Simulation summary

Crystal  Symmetry  System  Functional  Remark  Result
a-In–Ga–Zn–O with cation ratio In:Ga:Zn = 4:1:1  -  O atom (bonded to 3 In at 2.00 to 2.15 Å), melt-quench model no. 6, without defects  HSE06 on r²SCAN geometries  such values missed their lab check; a learned potential made the glass  ¹⁷O quadrupolar coupling constant C_Q 5.99 MHz
a-In–Ga–Zn–O with cation ratio In:Ga:Zn = 2:1:3  -  Ga atom (neighbours O at 1.82, 1.82, 1.87 and 1.91 Å; nearest metal Ga at 2.89 Å; 2.25 Å from the defect) at interstitial H (charge +1; as a hydroxyl; nearest metals Ga at 2.2 Å, Zn at 2.4 Å, Zn at 2.6 Å, Ga at 2.9 Å and In at 2.9 Å)  r²SCAN ΔSCF  not checked against measurements; a learned potential made the glass; without the cell's charged background, about 0.2 eV higher per unit of positive charge  Ga 2p chemical shift in binding energy, referenced to the average of all Ga sites in the defect-free film 0.34 eV
hexagonal La2O3  P-3m1  F on O's site next to a vacancy of O, charge -2, spin 3/2, on the O site with 6 La at a mean 2.73 Å and the O site with 4 La at a mean 2.39 Å, about Cs symmetry, nucleus: F with 6 La at 2.64 to 2.96 Å and 1 O at 2.97 Å, part of the defect, 2.91 Å from the atom with the most spin  HSE06  the ground state is unsure  integrated spin magnetization in the atom's Voronoi volume 0.079 electrons; spin-up minus spin-down s occupation in the atom's PAW sphere 0.001 electrons; local p-channel spin population (PAW-sphere projection) 0.004 electrons
Sr-Si co-doped wurtzite AlN with 12.5% Sr and 12.5% Si on the cation sites  -  σ = 0, Al36Sr6Si6N48 SQS (one configuration), homogeneous P reversal, wurtzite → h-BN-like → inverted wurtzite  PBEsol  the same calculation in r2SCAN+rVV10 missed its lab check; real films switch at far lower fields  forward intrinsic coercive field (maximum-slope estimate from the switching path) 36.0 MV/cm; backward intrinsic coercive field (maximum-slope estimate from the switching path) 34.7 MV/cm
amorphous In-Ga-Zn oxide (In:Ga:Zn = 2:3:1)  -  Ga atom (bonded to 5 O; 3.92 Å from the defect) at an O vacancy (charge 0; the missing O was bonded to 1 In and 2 Ga; nearest metals Ga at 1.5 Å, In at 1.9 Å, Ga at 2.4 Å, Ga at 3.3 Å and Ga at 3.7 Å)  r2SCAN  such values missed their lab check; a learned potential made the glass  ⁷¹Ga quadrupolar coupling constant C_Q -36.0 MHz; electric-field-gradient (EFG) asymmetry η 0.45
reaction dmap* → CH3N(CH3)CH2C(CH3)O* + H* on Ni-terminated δ-Ni2Si(100) (axes b < a < c) precovered with 15.3 Si per nm²  -  1.05 nm² cell, dmap: 1-dimethylamino-2-propoxide  optB88-vdW//rev-vdW-DF2  the same calculation in rev-vdW-DF2 missed its lab check on clean surfaces' barriers; the surface itself rearranges; a structure isn't fully relaxed  reverse reaction barrier with respect to separately adsorbed products 2.04 eV
isolated Zr(ads) at step B (triangular microfacet) of Ru(0001)  -  -  r²SCAN+rVV10  this method missed its lab check on metal adatoms; the slab's magnetism may be an artefact  ΔE_ads at the bottom of the step, from the free atom (negative for exothermic adsorption) -7.589 eV
a-In–Ga–Zn–O with cation ratio In:Ga:Zn = 1:1:4  -  O atom (of a hydroxyl; neighbours Zn at 2.05 Å (which has 4 O), Zn at 2.08 Å (4 O), In at 2.48 Å (5 O); H at 0.968 Å; 0.97 Å from the defect) at an O vacancy holding two H (charge +2; as one H on metal and a hydroxyl; the missing O was bonded to 1 In, 1 Ga and 2 Zn; nearest metals Ga at 1.9 Å, Zn at 2.0 Å, In at 2.6 Å, Ga at 3.3 Å and Zn at 3.5 Å)  LAK ΔSCF on r²SCAN geometries  a learned potential made the glass; the structure isn't a minimum in HSE06; without the cell's charged background, about 0.2 eV higher per unit of positive charge  O 1s chemical shift in binding energy, referenced to the average of all O sites in the defect-free film 2.07 eV